First-principles data

Q: What does r²SCAN give for tetragonal CoNbO6Os in P42nm?
A: The total magnetic moment per atom is 0.0 μB/atom.

Q: What does r2SCAN+rVV10 give for tetragonal AsNU in P4/nmm?
A: The volume per atom is 16 Å3/atom.

Task: estimate the the learned potential PET-MAD, at its own relaxed structure and not DFT's result for Na2BaAsO4F in I4/mcm.
Answer: volume of the structure optimised with an ML potential alone 14.21 Å3/atom, formation energy (MLIP relaxation, no DFT) -2.408 eV per atom and energy above the hull after geometry optimization with a machine-learning force field alone 26 meV per atom

Q: What does r2SCAN+U give for MnFeCrTcO6 in R3?
A: The volume per atom is 10 Å3/atom.

Task: estimate the r²SCAN result for tetragonal CoCrCu3Se4 in P-42m.
Answer: maximum atomic magnetic moment μ_max 2.94 Bohr magnetons, μ_0M_s 0.00 T, Fermi-level spin polarization magnitude 0.0 % and energy advantage of parallel spin alignment over the best alternative arrangement -198 meV per magnetic atom

Task: estimate the r2SCAN+U result for rock salt MnO in Fm-3m.
Answer: crystallographic density D_x 5.38 g/cc
Measurements on it find a density of 5.37 g/cm³ (cubic, 298 K).

Task: estimate the HSE06 result for hexagonal KLaO2 in P63/mmc.
Answer: calculated direct band gap 5.27 eV

Task: estimate the PBE result for tetragonal LiRhSn4 in I4/mcm.
Answer: formation enthalpy -0.3 eV per atom

Q: What does r²SCAN give for orthorhombic Be6Fe6Hf in Immm?
A: The volume per atom is 10 Å3/atom.

Task: estimate the r²SCAN result for tetragonal MnRuSn4 in I422.
Answer: crystallographic density D_x 8.71 g/cc, E_compound − E_competing phases 40 meV per atom, cohesive energy (E_coh) 3.83 eV per atom and DOS at the Fermi level 0.44 per eV per atom

Task: estimate the r2SCAN+D4 result for Y2Bi3O6I3 in Fmm2.
Answer: formation enthalpy -2.0 eV per atom

Task: estimate the DD-r2SCANH with spin-orbit coupling result for Rb2KCoF6 in Fm-3m.
Answer: calculated bandgap energy 10.5 eV